Computed values

crystal  space group  method  result
molybdenum aluminum oxide (MoAlO4)  Cmmm  r2SCAN meta-GGA  frequency of the lowest Γ-point optical mode (negative values denote imaginary frequencies) 154.2 cm⁻¹
ordered In0.5Ga0.5N  R3m  r2SCAN meta-GGA  mean atomic volume 13.5 Å3/atom
lead tin sulfide (PbSn4S5)  R-3m  MACE-MPA-0 (machine-learned potential)  ΔEf -0.43 eV/atom
Po3TeCl4  Cm  r2SCAN+D3(BJ)  ΔEf -0.54 eV/atom